{"formula": "InGaTe2", "sg": "P63mc", "xc": "PBE+D3(BJ)", "formation energy from the elements [eV per atom]": -0.28}
{"formula": "Al3Pd4Si", "sg": "R3", "xc": "PBE", "formation energy from the elements [eV per atom]": -0.81}